Calculated properties

Compound	System	Method	Remark	Result
BF3 on an initially clean (10-10) surface of GaN	molecular adsorption, coverage 1.01 nm⁻²	r2SCAN+rVV10	not checked against measurements; partly dissociated, with a bond stretched by over 18%	binding energy to the surface (negative if bound) -2.14 eV
SiHCl3 on Ru/Si-terminated RuSi(110) (CsCl type) with 12.3 F/nm² precoverage	supercell area of 0.97 nm²	optB88-vdW//rev-vdW-DF2	the same calculation in rev-vdW-DF2 missed its lab check on clean surfaces; the surface itself rearranges; the layer rearranges into a lower form than its reference; may include a further rebuilding of the surface	ΔE_ads (negative for stable adsorption) -0.59 eV